Calculated properties

| Compound | Space group | Method | Small-sphere absorption in water over the 400–700 nm range [μm²/μm³] | Small-sphere absorption in water over the 700–1350 nm range [μm²/μm³] |
|---|---|---|---|---|
| Sc₆Ag₅Ga | Cmmm | r²SCAN | 24 | 10 |
| LaRh₂GeN | Cmcm | r²SCAN | 21 | 6.1 |
| HoNiGa | Pnma | r²SCAN | 19 | 5.8 |
| TaPd₄Cu₃ | I4/mmm | r²SCAN | 9.5 | 3.0 |
| Sc4NiRu2Zn | R-3m | r²SCAN | 17 | 6.1 |
| SrCuGa₂ | Cmcm | r²SCAN | 17 | 7.7 |
| NbNiRhPt | I-4m2 | r²SCAN | 7.0 | 4.2 |
| Sc₄AsTe₃ | Cmmm | r²SCAN | 13 | 13 |
| ordered Ni₂Sb₀.₅As₀.₅ | Imma | r²SCAN | 18 | 5.1 |
| Zr₂Al₄C₅ | R-3m | r²SCAN | 15 | 4.8 |
| Ag15InSn4 | P4/mmm | r²SCAN | 20 | 1.7 |
| Ti₂Pd₆Pt | C2/m | r²SCAN | 7.5 | 3.2 |
| Hf₆CoSb₂ | P-62m | r²SCAN | 14 | 4.5 |
| LuCu₆O₈Br | Fm-3m | r²SCAN | 20 | 7.1 |
| AgInS₂ | Pmn2₁ | r2SCAN+rVV10 | 8.0 | 3.0 |
| YMg₄Ga₂ | P4₂/mnm | r²SCAN | 15 | 4.5 |
| Ta₃Ru | Immm | r²SCAN | 10 | 3.5 |
| La₄TiN₅ | I4 | r²SCAN | 6.7 | 9.2 |
| Cu8Ge3 | C2/m | r²SCAN | 20 | 2.5 |
| HfTi2Rh5 | Pbam | r²SCAN | 8.7 | 3.4 |
| Rh₃Al | P6₃/mmc | r²SCAN | 12 | 2.8 |
| Zr₃PdPt₂ZnIn₂ | Amm2 | r²SCAN | 13 | 4.1 |
| LaPt₂Al₃ | C2/m | r²SCAN | 23 | 4.9 |
| BaRhBiSb | P4/nmm | r2SCAN+rVV10 | 26 | 5.4 |
| Ca₂Pt₂Cu | C2/c | r²SCAN | 19 | 8.1 |
| YMg₂Zn₁₀ | Fmmm | r²SCAN | 9.1 | 3.0 |
| Ir₃Ga₂B | Pmm2 | r²SCAN | 13 | 8.2 |
| Zr₃Cu₂ | I4/mmm | r²SCAN | 14 | 5.3 |
| La4Ni2C5 | Pmm2 | r²SCAN | 17 | 5.4 |
| Mg2Pd9Ag | P4/mmm | r²SCAN | 19 | 4.5 |
| Ag₄Zn₃Al | I4/mmm | r²SCAN | 15 | 3.0 |
| Ca3Mg4Pd4 | Immm | r²SCAN | 31 | 3.9 |